First-principles data

Within r²SCAN+rVV10, the reaction SbH3(g) → SbH2* + H* (dissociative adsorption) at the two atoms of one dimer (bare Si and bare Si) on bare silicon (001) wafer surface, 2×1 reconstructed (2.36 nm² surface cell) is found to have a ZPE correction to the activation barrier, relative to the adsorbed state of -0.06 eV, a ZPE contribution to the saddle-point energy relative to the separated reactants of 0.00 eV, a ΔZPE_ads before reaction of 0.05 eV and a change in zero-point energy from the separated reactants to the product of 0.08 eV.

Within r²SCAN+rVV10, the ligand transfer F* + BBr3 → Br* + BFBr2, which hands Br to a top Si atom (originally bonded to 3 O and 1 F) on F-covered α-cristobalite SiO$_{2}$(101), 4.9 F per nm² (1.63 nm² surface cell) is found to have a ZPE correction to the activation energy from the adsorbed state of -0.02 eV, a change in zero-point energy from the separated reactants to the transition state of -0.01 eV, a zero-point energy correction to the pre-reaction adsorption energy of 0.01 eV and a difference in zero-point vibrational energy between the separated products and the separated reactants of 0.00 eV.